Calculated properties

(Zn, Ta) co-doped rutile TiO2 with 2 Zn and 4 Ta on Ti sites in 12 formula units, lowest arrangement found, stress-free, space group Cmmm, the ideal rutile cell's axes a ≤ b, single domain at 0 K and fixed strain by DFT (LDA) (remark: the same calculation in r2SCAN+rVV10 missed its lab check; undoped rutile TiO2 comes out much too soft) → smallest eigenvalue of the static dielectric tensor 76.3, median eigenvalue of the static permittivity tensor ε_s 93.7, static relative permittivity ε_r (maximum principal value) 123